{"compound": "low-density amorphous InGaZnO4 (5.24 g/cm³)", "system": "In atom (neighbours O at 2.02, 2.05, 2.06 and 2.14 Å; nearest metal Zn at 3.15 Å; 2.72 Å from the defect) at interstitial H (charge 0; as H on metal; nearest metals Zn at 1.8 Å, In at 2.4 Å, Zn at 2.6 Å, In at 2.7 Å and Zn at 2.8 Å)", "method": "HSE06 on r²SCAN geometries", "remark": "a learned potential made the glass; the structure isn't a minimum in HSE06; this method's Ga and In couplings were 30 to 70% too small in two measured radicals; the isotropic part lacks core polarization; this form is never the stable one in HSE06", "¹¹⁵In isotropic hyperfine coupling constant [MHz]": -96.0, "weakest principal hyperfine coupling to the indium-115 nucleus [MHz]": -93.0, "¹¹⁵In hyperfine coupling tensor principal component (intermediate in magnitude) [MHz]": -96.0, "principal value of A(¹¹⁵In) with the largest magnitude [MHz]": -98.0}